Computed values

When tetrakis(dimethylamido)hafnium adsorbed on a full inhibitor layer of phenol (bound by phenol → C6H5O* + ½ H2; 2.7 per nm²), less one molecule per cell, on clean W(110) (slab cell with a surface area of 1.48 nm²) is calculated with r2SCAN+rVV10 (remark: its electronic state is in doubt), the shortest hydrogen–tungsten distance, from the molecule to the surface is 2.89 Å, the Hf height of the precursor above the pristine layer's top heavy atom is 3.3 Å and the total Bader charge of the adsorbed molecule is -0.02 e. When the reaction [C6H4N3]* + HfCp(NMe2)3 → NMe2* + [C6H4N3]Hf(C5H5)(NMe2)2* (HfCp(NMe2)3 = (cyclopentadienyl)tris(dimethylamido)hafnium) at a full inhibitor layer of benzotriazole (bound by benzotriazole + OH* → C6H4N3* + H2O; 4.2 per nm²) on a-HfO2 with an OH site density of 6.7 sites/nm² (1.19 nm² supercell, gas pressure 10 Pa) is calculated with transition-state theory on r2SCAN+rVV10 (remark: not checked against measurements; a higher saddle may lie on the way; from a constrained structure, not a true saddle; one patch of a glass that a learned potential made; with estimated vibrations), the Arrhenius activation energy for reaction from the adsorbed state (250 °C) is 2.83 eV, the log k (base 10, k in s⁻¹) for the surface reaction from the adsorbed state at 250 °C is -19.1 and the lg of the reactive collision probability at the surface at 250 °C is -30.2.